Computed values

At the r²SCAN+rVV10 level, Sr3Sc2O5Br2 (I4/mmm) shows an energy above hull (E_hull) of 1 meV atom⁻¹, a crystal binding energy relative to isolated atoms of 5.93 eV atom⁻¹ and a density of 4.71 g/cm^3. According to r2SCAN meta-GGA, tetragonal BaSr₄Tl₅ intermetallic (P4/mmm) has a magnetization M of 0.00 μB/atom.